Compound	Case	Theory	Remark	Segregation energy at the preferred site with respect to the substitutional position in bulk Ru (negative = exothermic) [eV]
Si at the [1-100](11-24) STGB in hcp Ru (tilt axis [1-100], boundary plane (11-24))	area per solute atom of 0.65 nm²	r2SCAN	this method missed its lab check	-1.17